{"formula": "α-cristobalite SiO2(101) surface with 4.9 single silanol groups/nm²", "case": "reaction O-GaEt2* + H2 → O-GaHEt* + C2H6 (co-reactant's ligand exchange; following O-H* + GaEt3 → O-GaEt2* + C2H6; the grafted Ga is bonded to one O and one OH of the surface), calculated in a cell of 1.63 square nanometers", "xc": "HSE06-D3(BJ)//r2SCAN+rVV10 with a ωB97M-V cluster correction", "remark": "not checked against measurements", "ΔE_ads of the pre-reaction complex (negative when bound) [eV]": -0.08, "energy of the separated products relative to the separated reactants [eV]": -0.42, "relative energy of the adsorbed product state before desorption (separated reactants = 0) [eV]": -0.69, "ΔE_des (gaseous product) [eV]": 0.27}
{"formula": "Cl-covered Ge(001)-2×1", "case": "reaction GeCl2(g) + Cl* → GeCl3* (insertion in a surface bond) at a surface Ge atom, 2.56 nm² cell", "xc": "rev-vdW-DF2//r2SCAN+rVV10", "remark": "not checked against measurements", "adsorption energy of the reactant before it reacts (negative values mean binding) [eV]": -0.29, "product energy referenced to the separated reactants [eV]": -0.48}